Computed values

| compound | space group | case | theory | heat of solution of Sc on Y's site [eV] | heat of solution of Sc on Y's site at saturation [eV] | change of volume by one atom of Sc on Y's site [Å³] | binding energy of Sc on Y's site with a vacancy [eV] |
|---|---|---|---|---|---|---|---|
| B2 YRh | Pm-3m | dilute Sc solute | r2SCAN | -1.32 | 0.25 | -6.7 | -0.05 |